First-principles data

formula	system	theory	remark	result
Mg-doped monoclinic ZrO2 (P21/c) with Mg on 3.12% of cation sites and charge-compensating vacancies on 1.56% of O sites	epitaxially strained to the (001) plane of the polar phase at -1% biaxial strain, in its own lowest-energy orientation, single Zr31MgO63 SQS	LDA	not checked against measurements	mean static k value at fixed strain 18.5; clamped static out-of-plane κ for the long axis along the film normal and the 2-fold axis in the film plane 15.7; mean optical dielectric constant 5.23; smallest eigenvalue of the static ε_r tensor at zero strain change 15.6; intermediate principal component of the static permittivity tensor (clamped) 19.5; greatest principal value of the static relative permittivity tensor at zero strain change 20.3
ferroelectric Pca21-phase ZrO2 with uncompensated V_O (1.56% of O sites)	Zr32O63 cell, film with (001) orientation at 0% equibiaxial strain	r2SCAN+rVV10	not checked against measurements	mean static k value at fixed strain 25.0; static relative permittivity ε_r along the film normal at constant strain 26.8; mean optical dielectric constant 5.28; κ along the long axis a (static, fixed strain) 21.6; strain-clamped static dielectric constant ε_bb 26.8; static dielectric constant along the polar c axis at fixed strain 26.8
tetragonal Hf0.5Zr0.5O2 in P42/nmc with Y at 12.5% and Ce at 6.25% of the cation sites and O vacancies at 3.12% of the O sites for charge neutrality	zero stress, one Hf13Zr13Y4Ce2O62 special quasirandom structure (SQS)	PBEsol	the same calculation in r2SCAN+rVV10 missed its lab check; the tetragonal cell is distorted, and is tetragonal only on average; nearer to cubic than to tetragonal	mean static k value at fixed strain 29.2; smallest eigenvalue of the static ε_r tensor at zero strain change 27.4; intermediate principal component of the static permittivity tensor (clamped) 29.1; greatest principal value of the static relative permittivity tensor at zero strain change 31.2
monoclinic (P21/c) Hf0.25Zr0.75O2 with Ce on 3.12% of the cation sites	stress-free, one quasi-random Zr24Hf7CeO64 cell	HSE06	-	mean static k value at fixed strain 19.1; smallest eigenvalue of the static ε_r tensor at zero strain change 16.2; intermediate principal component of the static permittivity tensor (clamped) 19.7; greatest principal value of the static relative permittivity tensor at zero strain change 21.5
Ca-deficient CaTiO3 perovskite (1 Ca vacancy and 2 H on interstitial sites per 8 f.u.)	minimum-energy configuration among those sampled, fully optimized, P1 symmetry, a ≤ b ≤ c in pseudocubic notation, monodomain, clamped-cell response at 0 K	PBEsol	the same calculation in r2SCAN+rVV10 missed its lab check; the cell is polar, so this may be a frozen ferroelectric's response; r2SCAN+rVV10 overestimates undoped CaTiO3's permittivity	avg. static dielectric constant κ 98.7; static ε_r (E ∥ a) 92.1; ε_b(0) 163; static permittivity ε_c 41.1
Si-alloyed polar Pca2₁ Hf0.5Zr0.5O2 with Si on 6.25% of cation sites	(111) layer biaxially strained by -1%, one Hf15Zr15Si2O64 quasirandom cell, no configurational averaging	LDA	not checked against measurements	mean static k value at fixed strain 25.3; static relative permittivity ε_r along the film normal at constant strain 26.8; mean optical dielectric constant 5.23; κ along the long axis a (static, fixed strain) 19.4; strain-clamped static dielectric constant ε_bb 27.6; static dielectric constant along the polar c axis at fixed strain 28.9
charge-compensated Er-doped tetragonal ZrO2 (P42/nmc) with Er on 12.5% of cation sites and vacancies on 3.12% of O sites	zero stress, one Zr28Er4O62 special quasirandom structure (SQS)	PBEsol	the same calculation in r2SCAN+rVV10 missed its lab check	mean static k value at fixed strain 38.3; smallest eigenvalue of the static ε_r tensor at zero strain change 29.0; intermediate principal component of the static permittivity tensor (clamped) 38.9; greatest principal value of the static relative permittivity tensor at zero strain change 47.0
monoclinic (P21/c) ZrO2 with Al on 3.12% of the cation sites, Ga on 3.12% of the cation sites and compensating vacancies on 1.56% of the O sites	stress-free, one quasi-random Zr30AlGaO63 cell	r2SCAN	-	mean static k value at fixed strain 19.6; smallest eigenvalue of the static ε_r tensor at zero strain change 16.5; intermediate principal component of the static permittivity tensor (clamped) 20.2; greatest principal value of the static relative permittivity tensor at zero strain change 22.0
Ba-doped polar orthorhombic HfO2 (Pca2₁) with Ba on 3.12% of cation sites and charge-compensating vacancies on 1.56% of O sites	(111) layer biaxially strained by -1%, one Hf31BaO63 quasirandom cell, no configurational averaging	PBEsol	not checked against measurements	mean static k value at fixed strain 21.9; static relative permittivity ε_r along the film normal at constant strain 22.9; mean optical dielectric constant 5.12; κ along the long axis a (static, fixed strain) 19.9; strain-clamped static dielectric constant ε_bb 23.2; static dielectric constant along the polar c axis at fixed strain 22.7
tetragonal (P42/nmc) ZrO2 with Y on 6.25% of the cation sites, Ce on 3.12% of the cation sites and compensating vacancies on 1.56% of the O sites	stress-free, one quasi-random Zr29Y2CeO63 cell	PBEsol	the same calculation in r2SCAN+rVV10 missed its lab check	mean static k value at fixed strain 42.1; smallest eigenvalue of the static ε_r tensor at zero strain change 24.3; intermediate principal component of the static permittivity tensor (clamped) 46.9; greatest principal value of the static relative permittivity tensor at zero strain change 55.0
perovskite SrTiO3:Sc,Nb (1 Sc_Ti + 1 Nb_Ti per 4 f.u.)	minimum-energy configuration among those sampled, fully optimized, P1 symmetry, a ≤ b ≤ c in pseudocubic notation, monodomain, clamped-cell response at 0 K	PBEsol	the same calculation in r2SCAN+rVV10 missed its lab check; functionals disagree on how polar it is; the cell is polar, so this may be a frozen ferroelectric's response; omits the quantum motion that keeps real SrTiO3 non-polar	avg. static dielectric constant κ 107; static ε_r (E ∥ a) 79.1; ε_b(0) 91.7; static permittivity ε_c 150
Yb-doped polar orthorhombic ZrO2 (Pca2₁) with Yb on 12.5% of cation sites and charge-compensating vacancies on 3.12% of O sites	zero stress, one Zr28Yb4O62 special quasirandom structure (SQS)	r2SCAN+rVV10	linear only in small fields	mean static k value at fixed strain 30.7; κ along the long axis a (static, fixed strain) 23.2; strain-clamped static dielectric constant ε_bb 26.8; static dielectric constant along the polar c axis at fixed strain 42.0
monoclinic (P21/c) Hf0.5Zr0.5O2 with Y on 6.25% of the cation sites, Ge on 3.12% of the cation sites and compensating vacancies on 1.56% of the O sites	stress-free, one quasi-random Zr15Hf14Y2GeO63 cell	r2SCAN+rVV10	-	mean static k value at fixed strain 18.2; smallest eigenvalue of the static ε_r tensor at zero strain change 15.3; intermediate principal component of the static permittivity tensor (clamped) 19.0; greatest principal value of the static relative permittivity tensor at zero strain change 20.4
Sr-doped monoclinic Hf0.5Zr0.5O2 (P21/c) with Sr on 3.12% of cation sites and charge-compensating vacancies on 1.56% of O sites	epitaxially strained to the (111) plane of the polar phase at +3% biaxial strain, in its own lowest-energy orientation, single Zr16Hf15SrO63 SQS	r2SCAN	not checked against measurements	mean static k value at fixed strain 20.4; zero-frequency out-of-plane permittivity, strain-clamped, with long axis roughly 55° and twofold axis roughly 55° from the film normal and the normal in the obtuse monoclinic angle 20.9; mean optical dielectric constant 4.76; smallest eigenvalue of the static ε_r tensor at zero strain change 16.7; intermediate principal component of the static permittivity tensor (clamped) 21.4; greatest principal value of the static relative permittivity tensor at zero strain change 23.1
dual cation-doped m-ZrO2 (P21/c) with Al on 6.25% and Ga on 6.25% of cation sites and charge-compensating vacancies on 3.12% of O sites	zero stress, one Zr28Al2Ga2O62 special quasirandom structure (SQS)	LDA	-	mean static k value at fixed strain 18.5; smallest eigenvalue of the static ε_r tensor at zero strain change 16.2; intermediate principal component of the static permittivity tensor (clamped) 18.9; greatest principal value of the static relative permittivity tensor at zero strain change 20.5
Ba-doped monoclinic Hf0.5Zr0.5O2 (P21/c) with Ba on 3.12% of cation sites and charge-compensating vacancies on 1.56% of O sites	epitaxially strained to the (111) plane of the polar phase at -1% biaxial strain, in its own lowest-energy orientation, single Zr16Hf15BaO63 SQS	r2SCAN+rVV10	not checked against measurements; the monoclinic phase is strongly distorted	mean static k value at fixed strain 28.0; ε_r,⊥ (static, clamped), long axis ~55° and twofold axis ~55° to the film's normal, normal within its acute angle 28.1; mean optical dielectric constant 4.71; smallest eigenvalue of the static ε_r tensor at zero strain change 18.7; intermediate principal component of the static permittivity tensor (clamped) 24.8; greatest principal value of the static relative permittivity tensor at zero strain change 40.6
polar orthorhombic (Pca21) HfO2 with Zr on 75% of the cation sites, with the dopants filling adjacent cation planes in turn, normal to the polar phase's c axis	stress-free, Zr24Hf8O64 cell	r2SCAN+rVV10	-	mean static k value at fixed strain 23.9; κ along the long axis a (static, fixed strain) 20.7; strain-clamped static dielectric constant ε_bb 25.9; static dielectric constant along the polar c axis at fixed strain 25.1
polar orthorhombic (Pca21) ZrO2 with Y on 12.5% of the cation sites and compensating vacancies on 3.12% of the O sites, with the dopants filling adjacent cation planes in turn, normal to the polar phase's b axis	stress-free, Zr28Y4O62 cell	PBEsol	the polar phase is strongly distorted	mean static k value at fixed strain 29.2; mean optical dielectric constant 5.31; κ along the long axis a (static, fixed strain) 23.6; strain-clamped static dielectric constant ε_bb 29.2; static dielectric constant along the polar c axis at fixed strain 34.7
Tm-doped monoclinic HfO2 (P21/c) with Tm on 12.5% of cation sites and charge-compensating vacancies on 3.12% of O sites	zero stress, one Hf28Tm4O62 special quasirandom structure (SQS)	HSE06	-	mean static k value at fixed strain 16.7; smallest eigenvalue of the static ε_r tensor at zero strain change 14.6; intermediate principal component of the static permittivity tensor (clamped) 16.9; greatest principal value of the static relative permittivity tensor at zero strain change 18.4
tetragonal (P42/nmc) HfO2 supercell with 6.25 Sr atoms per 100 cation sites and 3.12 compensating vacancies per 100 O sites, with the dopants filling consecutive cation planes stacked along [001] of the polar phase	unstrained Hf30Sr2O62 supercell	HSE06	the same calculation in r2SCAN+rVV10 missed its lab check; the tetragonal cell is distorted, and is tetragonal only on average	mean static k value at fixed strain 28.9; smallest eigenvalue of the static ε_r tensor at zero strain change 24.5; intermediate principal component of the static permittivity tensor (clamped) 27.7; greatest principal value of the static relative permittivity tensor at zero strain change 34.5
monoclinic (P21/c) HfO2	clamped to the polar phase's (111) plane at -2% biaxial strain, in its own lowest orientation	PBEsol	not checked against measurements; the monoclinic phase is strongly distorted	mean static k value at fixed strain 20.5; ε_r,⊥ (static, clamped), long axis ~55° and twofold axis ~55° to the film's normal, normal within its acute angle 19.9; mean optical dielectric constant 4.94; smallest eigenvalue of the static ε_r tensor at zero strain change 15.1; intermediate principal component of the static permittivity tensor (clamped) 20.1; greatest principal value of the static relative permittivity tensor at zero strain change 26.3
tetragonal (P42/nmc) HfO2 with Al on 6.25% of the cation sites and Ta on 6.25% of the cation sites	clamped to the polar phase's (001) plane at 0% biaxial strain, in its own lowest orientation, one quasi-random Hf28Al2Ta2O64 cell	PBEsol	the same calculation in r2SCAN+rVV10 missed its lab check; the tetragonal cell is distorted, and is tetragonal only on average	mean static k value at fixed strain 24.1; strain-clamped static relative permittivity normal to the film, fourfold axis perpendicular to the film normal 28.8; smallest eigenvalue of the static ε_r tensor at zero strain change 17.1; intermediate principal component of the static permittivity tensor (clamped) 26.3; greatest principal value of the static relative permittivity tensor at zero strain change 29.0
La-doped polar orthorhombic HfO2 (Pca2₁) with La on 12.5% of cation sites and charge-compensating vacancies on 3.12% of O sites	(001) layer biaxially strained by -2%, one Hf28La4O62 quasirandom cell, no configurational averaging	PBEsol	not checked against measurements; the polar phase is strongly distorted	mean static k value at fixed strain 26.1; static relative permittivity ε_r along the film normal at constant strain 28.7; mean optical dielectric constant 5.10; κ along the long axis a (static, fixed strain) 22.6; strain-clamped static dielectric constant ε_bb 27.0; static dielectric constant along the polar c axis at fixed strain 28.7
O-deficient Ge-doped monoclinic Hf0.5Zr0.5O2 (P21/c), 6.25% of cations replaced by Ge and 3.12% of O sites vacant without charge compensation	zero stress, one Hf15Zr15Ge2O62 special quasirandom structure (SQS)	LDA	not checked against measurements	mean static k value at fixed strain 19.2; mean optical dielectric constant 5.29; smallest eigenvalue of the static ε_r tensor at zero strain change 16.6; intermediate principal component of the static permittivity tensor (clamped) 19.7; greatest principal value of the static relative permittivity tensor at zero strain change 21.2